Computed values

PET-OMat-S (machine-learned potential) run on tetragonal TaGeSb (#129) finished: lowest q = 0 optical phonon frequency ν_opt (minus sign if imaginary) = 92.69 cm^-1
DFT (PBEsol) run on LaAgMo2O8 (I-4), at 15 GPa finished: lowest q = 0 optical phonon frequency ν_opt (minus sign if imaginary) = 65.09 cm^-1, average electronic part of the relative permittivity = 6.198, zero-frequency electronic refractive index (directional average) = 2.490, optical anisotropy Δn (ne − no) = -0.081
HSE06 hybrid DFT run on tetragonal CaPtLi₂ (#123) finished: lowest q = 0 optical phonon frequency ν_opt (minus sign if imaginary) = -68.99 cm^-1
DFT (PBEsol) run on HfTaNbMo3 (Cmm2) finished: lowest q = 0 optical phonon frequency ν_opt (minus sign if imaginary) = 53.63 cm^-1, electron-phonon coupling parameter = 0.692, electron mean free path at 300 K = 5.945 nm
PET-OMat-S (machine-learned potential) run on tetragonal Sr₂CoAuN (#123) finished: lowest q = 0 optical phonon frequency ν_opt (minus sign if imaginary) = 44.67 cm^-1
DFT-LDA run on hexagonal-diamond germanium, uniaxial strain ∥ [1-100]: -1% finished: lowest q = 0 optical phonon frequency ν_opt (minus sign if imaginary) = 47.27 cm^-1
PET-OMat-S (machine-learned potential) run on Al5N2PAs2 (R3m) finished: lowest q = 0 optical phonon frequency ν_opt (minus sign if imaginary) = 47.07 cm^-1
DFT (PBEsol) run on Ag3Cu (I4/mmm) finished: lowest q = 0 optical phonon frequency ν_opt (minus sign if imaginary) = 111.3 cm^-1, ρab (phonon-limited, 300 K) = 2.100 μΩ·cm, phonon resistivity ρph parallel to c at T = 300 K = 1.994 μΩ·cm, electron-phonon coupling parameter = 0.143, electron mean free path at 300 K = 41.16 nm
r2SCAN meta-GGA run on rhombohedral ordered Ge₀.₁Sn₀.₉ (#160), ε_biax = +3% in the (0001) plane, all other strains zero finished: lowest q = 0 optical phonon frequency ν_opt (minus sign if imaginary) = 27.85 cm^-1
PET-OMat-S+D3(BJ) (machine-learned potential) run on cubic KBaSb (#216) finished: lowest q = 0 optical phonon frequency ν_opt (minus sign if imaginary) = 93.44 cm^-1, lattice thermal conductivity (κxx + κyy + κzz)/3 at 300 K = 2.857 W/mK, average lattice thermal conductivity of the isotopically pure crystal at 300 K = 2.867 W/mK
DFT (PBEsol) run on C49-titanium disilicide finished: lowest q = 0 optical phonon frequency ν_opt (minus sign if imaginary) = 196.9 cm^-1
DFT (PBEsol) run on monoclinic BaPbO3 (C2/m), on the lattice of SrPbO3 finished: lowest q = 0 optical phonon frequency ν_opt (minus sign if imaginary) = 49.99 cm^-1